{"formula": "TiMo3Te8", "sg": "Cm", "xc": "hybrid DFT (HSE06)", "density of states N(E) averaged over approximately EF ± 0.4 eV [states/eV per atom]": 0.311}
{"formula": "HfNbTi₂O₈", "sg": "Cmmm", "case": "(010)-oriented surface, 10.0 Å thick layer", "xc": "DFT (r2SCAN)", "specific surface energy [J/m2]": 0.75}